First-principles data

At the DFT-HSE06 level, Rb2CrBrCl3 (Aea2) shows a sizes of the largest moments within atomic spheres (Cr) of 3.46 μB.

According to r2SCAN shifted to the HSE06 gap, Ba₃InCl₃F₆ (P6₃/m) has a refractive index at 589 nm (across c) of 1.66 and a refractive index at 589 nm (along c) of 1.69.

According to DFT-r2SCAN, Mn₂TiGe (Fm-3m) has a mean Bader basin volume (Mn) of 13.4 Å³, a mean Bader basin volume (Ti) of 11.0 Å³ and a mean Bader basin volume (Ge) of 18.3 Å³.

According to DFT-r2SCAN, Rb2NaTlF6 (Fm-3m) has a bulk modulus of 42 GPa.

According to DFT-HSE06, Li2MnRuO6 (C2) has a sizes of the largest moments within atomic spheres (Mn) of 2.58 μB, a sizes of the largest moments within atomic spheres (Ru) of 1.00 μB and a sizes of the largest moments within atomic spheres (O) of 0.14 μB.

According to r2SCAN+rVV10, K₂HoYTe₄ (P2/m) has an electron density of states mass of 1.2 m_e, an effective density of conduction states at 300 K of 3.2e+19 per cm³, a distance to the next conduction band of 0.01 eV, a hole mass of 0.52 m_e, a hole density of states mass of 1.0 m_e and an effective density of valence states at 300 K of 2.5e+19 per cm³.

At the r2SCAN+rVV10 level, PbGeS3 (P21/c) shows an elastic constant (C11) of 37.6 GPa, an elastic constant (C12) of 15.4 GPa, an elastic constant (C13) of 15.5 GPa, an elastic constant (C22) of 38.9 GPa, an elastic constant (C23) of 23.7 GPa and an elastic constant (C33) of 71.8 GPa.

According to DFT-r2SCAN, ZrMnPt₂ (I-4m2) has an elastic constant (C11) of 264 GPa, an elastic constant (C12) of 179 GPa, an elastic constant (C13) of 136 GPa, an elastic constant (C33) of 235 GPa, an elastic constant (C44) of 83.3 GPa and an elastic constant (C66) of 100 GPa.

According to DFT-HSE06, Ca₂RhIrO₆ (C2/m) has a sizes of the largest moments within atomic spheres (Ir) of 0.61 μB, a sizes of the largest moments within atomic spheres (Rh) of 0.34 μB and a sizes of the largest moments within atomic spheres (O) of 0.16 μB.

At the DFT-r2SCAN level, AcPdTaO₆ (P-31c) shows an electron mass (in the ab plane) of 3.2 m_e and an electron mass (along c) of 4.7 m_e.

According to r2SCAN+rVV10, C₆H₉N₇O₃ (P-1) has a hole mass (at 12° from a) of 1.8 m_e, a hole mass (at 12° from the normal to the ac plane) of 5.9 m_e and a hole mass (at 3° from the normal to the ab plane) of 42 m_e.

At the r2SCAN+rVV10 level, La₅P₄F (I4) shows a formation energy of -2.05 eV/atom.